formula; system; functional; remark; result
α-cristobalite SiO₂ (101) with silanol number αOH = 4.9 nm⁻² (single silanols); "O atom (in Cl3HHfLaO2; bonded to H and La; accepting an H bond from O) of the adsorbed product of the step La-O-H* + HfCl4 → La-O-HfCl3* + HCl (earlier: LaCp3 binds at O-H and loses Cp as CpH, then H2O replaces the grafted group's Cp with OH, releasing CpH (twice)), at a coverage of 0.61/nm²"; r²SCAN ΔSCF on r²SCAN+rVV10 geometries; "its lab check passed, but had no case like this; the product may have lower forms"; "core-level O 1s binding energy (from the vacuum level of the adsorbate-free surface, calibrated to one measured line) 536.38 eV; core-level O 1s binding-energy shift (relative to the substrate's own line) -1.60 eV; initial-state part of the O 1s shift (relative to the substrate's own line) -1.47 eV; final-state (screening) part of the O 1s shift (relative to the substrate's own line) -0.13 eV"
clean (0001)-oriented α-Al₂O₃ surface; O atom (bonded to C, and to Al of the surface) of intact adsorbed acetone, at a coverage of 0.73/nm²; PBEsol ΔSCF on r²SCAN+rVV10 geometries; less sure, as electrons probably drifted into a level that the hole pulls down; "core-level O 1s binding energy (from the vacuum level of the adsorbate-free surface, calibrated to one measured line) 538.90 eV; core-level O 1s binding-energy shift (relative to the substrate's own line) 3.43 eV"
monoclinic HfO₂(1̄11) hydroxylated to 2.3 bridged and 2.3 terminal OH groups/nm²; "surface O atom (bonded to H and Hf, and to Hf of the adsorbate; donating an H bond to O; 0.3 Å above the adsorbate-free surface's top heavy atom) beside intact adsorbed Hf(OMe)4, at a coverage of 0.76/nm²"; PBEsol ΔSCF on r²SCAN+rVV10 geometries; "its lab check passed, but had no case like this; a bond of the surface opens"; "core-level O 1s binding energy (from the vacuum level of the adsorbate-free surface, calibrated to one measured line) 536.56 eV; core-level O 1s binding-energy shift (relative to the substrate's own line) 1.22 eV"